tetragonal Zn6AgMn (P4/mmm, No. 123) | r2SCAN | E_f -0.04 eV atom⁻¹
orthorhombic HgAgCsSe2 (Cmme, No. 67) | r2SCAN+rVV10 | E_f -0.63 eV atom⁻¹
orthorhombic ZnPd6Mg5 (Immm, No. 71) | r2SCAN | E_f -0.70 eV atom⁻¹
Na2Pu2O7 (C2/m) | r2SCAN+U | E_f -2.55 eV atom⁻¹
rhombohedral CdPbK2I6 (R3, No. 146) | r2SCAN+rVV10 | E_f -1.06 eV atom⁻¹
SrI2·2H2O (C2/c) | r2SCAN | E_f -1.38 eV atom⁻¹ [observed: SrI2(H2O)2 (phase not stated): formation enthalpy -282.8 kcal/mol, or -1.363 eV/atom (single crystal, 298 K)]
cubic In2Y6CO (Fm-3m, No. 225) | r2SCAN | E_f -1.18 eV atom⁻¹
rhombohedral Pt3MgO8 (R-3m, No. 166) | r2SCAN+rVV10 | E_f -0.87 eV atom⁻¹
monoclinic Co5LaSr4O15 (C2, No. 5) | r2SCAN+U | E_f -2.02 eV atom⁻¹
rhombohedral VBe2CsF8 (R-3, No. 148) | r2SCAN+U | E_f -3.37 eV atom⁻¹
Na3Cu2IrO6 (C2/m) | r2SCAN | E_f -1.20 eV atom⁻¹
CdIn2Te2Se2 (P1) | r2SCAN+rVV10 | E_f -0.58 eV atom⁻¹
orthorhombic CrCa4N4 (Pnma, No. 62) | r2SCAN | E_f -1.05 eV atom⁻¹
orthorhombic Pd2IrLa3 (Cmmm, No. 65) | r2SCAN | E_f -0.77 eV atom⁻¹
monoclinic IrRhY4 (C2/c, No. 15) | r2SCAN | E_f -0.68 eV atom⁻¹
orthorhombic Cu5LaSi3 (Cmcm, No. 63) | r2SCAN | E_f -0.35 eV atom⁻¹
Rh4Sn3Sb (Pm) | r2SCAN | E_f -0.52 eV atom⁻¹
monoclinic Ra5CmO6 (C2/m, No. 12) | r2SCAN | E_f -2.58 eV atom⁻¹
tetragonal Bi2CrZr4 (I4/mcm, No. 140) | r2SCAN | E_f -0.35 eV atom⁻¹
monoclinic GaPtScGe (C2/m, No. 12) | r2SCAN | E_f -0.84 eV atom⁻¹
rhombohedral LiH3F4 (R-3c, No. 167) | r2SCAN | E_f -2.05 eV atom⁻¹
rhombohedral Cu2Ra3H8 (R-3m, No. 166) | r2SCAN | E_f -0.41 eV atom⁻¹
orthorhombic NaUO5C (Pmn21, No. 31) | r2SCAN+U | E_f -2.52 eV atom⁻¹
hexagonal W4Zr9B (P63/mmc, No. 194) | r2SCAN | E_f -0.11 eV atom⁻¹
Ca8RhAu2 (C2/m) | r2SCAN | E_f -0.40 eV atom⁻¹
cubic GaCoVLi (F-43m, No. 216) | r2SCAN | E_f -0.23 eV atom⁻¹
tetragonal AuPdSc2 (P4/mmm, No. 123) | r2SCAN | E_f -0.88 eV atom⁻¹
CrPt4CuGa2 (P4/mmm) | r2SCAN | E_f -0.52 eV atom⁻¹
hexagonal Al3CuPtNiZr3 (P-6, No. 174) | r2SCAN | E_f -0.78 eV atom⁻¹
tetragonal AgPt3Hf2 (P4mm, No. 99) | r2SCAN | E_f -0.95 eV atom⁻¹
monoclinic PtZnAc2O6 (P21/c, No. 14) | r2SCAN | E_f -2.45 eV atom⁻¹
tetragonal IrMg4 (I4/m, No. 87) | r2SCAN | E_f -0.21 eV atom⁻¹